Compound, Symmetry, Case, Method, Remark, Result
reaction Ir(C2H4)(Cp)* → Ir(Cp)* + C2H4* on Ir(211), -, -, harmonic transition-state theory on r2SCAN+rVV10//rev-vdW-DF2, "the same calculation in rev-vdW-DF2 missed its lab check on barriers; an adsorbate's ring lies on the surface, and has nearly left its metal", log₁₀ of the forward rate constant kf (s⁻¹) at 200 °C 11.3; log₁₀ of the forward rate constant kf (s⁻¹) at 300 °C 11.7; log₁₀ of the forward rate constant kf (s⁻¹) at 400 °C 12.0
bare Al(111) substrate, -, "ordered monolayer of the thiol C2H6S (R-SH → RS* + ½ H2, R = ethyl)", r2SCAN+rVV10 on rev-vdW-DF2 geometries, this kind of calculation missed its lab check, "molecular areal density of lowest energy per molecule (candidates 3.63, 4.15 and 4.84) 3.63 molecules/nm²"
low quartz (SiO₂), -, "Cuᵢ-Zr_Si complex, charge +2, spin 1/2, about C1 symmetry, nucleus: Zr with 4 O at 1.88 to 2.06 Å, part of the defect, 3.0 Å from the atom with the most spin", PBEsol on HSE06 geometries, hardly checked against measurements for such a metal; the isotropic part lacks core polarization, ⁹¹Zr dipolar hyperfine term T (A∥ = a_iso + 2T) -0.73 MHz
a single Bi adatom on bare ZrN(100), -, -, transition-state theory on r2SCAN+rVV10, this method missed its lab check on barriers; the program warned about an electronic state, adatom hop rate per path along the easy diffusion direction at 25 °C 5.4 s⁻¹; adatom hop rate per path along the easy diffusion direction at 100 °C 1200 s⁻¹; adatom hop rate per path along the easy diffusion direction at 250 °C 550000 s⁻¹; adatom hop rate per path along the easy diffusion direction at 400 °C 1.7e+07 s⁻¹
monoclinic ZrO₂, "P2₁/c, monoclinic", "Ta_Zr-La_Zr complex, in its lowest form at each charge", HSE06, the supercell may bias an open shell's anisotropy; not checked against measurements, "lowest eigenvalue of the elastic dipole tensor in charge state -1, with the Fermi level at the VBM (positive for lattice expansion) 9.4 eV; intermediate principal double-force moment of the defect (elastic dipole, positive = expansive), charge -1, Fermi level at the top of the valence band 14.6 eV; P1 in the -1 charge state for EF = Ev (elastic dipole principal values ordered P1 ≥ P2 ≥ P3, positive for dilatation of the crystal) 19.0 eV"
(101̄4) NiCl₂ with one additional NiCl₂ unit, -, "reaction NiBr2* → NiBr2(g) at the added Ni atom (originally bonded to 4 Cl), 1.44 nm² cell", r2SCAN+rVV10, not checked against measurements, energy cost of releasing the etch product from the surface into the gas phase 1.52 eV
ZnTe, F-43m, "Ni on Zn's site, in its lowest form at each charge", HSE06, not checked against measurements, "relaxation volume (charge state -1, electron reservoir at the VBM) -8.2 Å3; ΔV_rel (q = -1, EF = EC) -25.7 Å3; slope of defect formation energy vs. (001) biaxial tensile strain, charge state -1, Fermi level at VBM 23 meV/%; strain derivative of the defect formation energy for uniaxial stress along [110] (tensile strain positive), charge state -1, EF at the VBM, minimum over defect orientations 6 meV/%; max ∂E_form/∂ε for [110] uniaxial stress, tension positive, maximum taken over orientations, charge state q = -1, εF = VBM 17 meV/%"
Ga3AlP4, P-43m, "K on Ga's site, an ordered alloy", r2SCAN, -, "nearest-neighbour K–P distance, charge state 0 2.77 angstrom; displacement of K from the lattice site in charge state 0 0.71 angstrom; nearest-neighbour K–P distance, charge state -1 2.75 angstrom; displacement of K from the lattice site in charge state -1 0.81 angstrom; nearest-neighbour K–P distance, charge state -2 2.81 angstrom; displacement of K from the lattice site in charge state -2 0.68 angstrom"